Simulation summary

LiCuIn<sub>2</sub>Te<sub>4</sub> (#82); r2SCAN+rVV10 shifted to the HSE06 gap; calculated E<sub>onset</sub> − E<sub>g</sub>: 0.03 eV; direct absorption edge (α = 10 μm⁻¹): 2.33 eV; optical absorption coefficient for vertical transitions at a wavelength of 589 nm: 5.8 per μm; ideal PCE at 0.5 μm absorber thickness (direct transitions only): 29.3 %